When ordered AlP0.25As0.75 in Amm2 is calculated with GGA-PBEsol, the ΔH_f is -0.5 eV/atom.

We ran PET-OMat-S (machine-learned potential) on LaPd2Ga in R-3m and found that its ΔH_f is -0.8 eV/atom.

When CsNaPH in P3m1 is calculated with r2SCAN meta-GGA, the ΔH_f is -0.4 eV/atom.

We ran SCAN on RuNi2AgAl4 in P4/mmm and found that its ΔH_f is -0.6 eV/atom.